Calculated properties

ZrTiGe2Si2 (space group F222), neutral Ge-on-Ti antisite, 36-atom cell | DFT (PBE) | average DOS within approximately ±0.4 eV of the Fermi level 0.411 states/eV per atom
β-InGaO<sub>3</sub>, (100) facet, 12.7 Å thin film | HSE06@PBE (remark: doubtful: differences from other cells or methods may come from unequal k-meshes, smearings or other settings) | calculated bandgap 3.4 eV [experimental value: bulk InGaO3 (β-Ga2O3 type, C2/m): band gap = 3.3 eV (approximate)]
ordered GaTa<sub>0.25</sub>Nb<sub>0.75</sub>O<sub>4</sub> (space group I-42m) | MACE-MPA-0 (machine-learned potential) | heat of formation -2.4 eV atom⁻¹
CsKAgInCl<sub>6</sub> (space group F-43m) | DFT (PBE) (remark: doubtful: it includes the strain energy of another functional's geometry) | formation energy referenced to the Fm-3m phases of Cs<sub>2</sub>AgInCl<sub>6</sub> and K<sub>2</sub>AgInCl<sub>6</sub> 1.280 meV atom⁻¹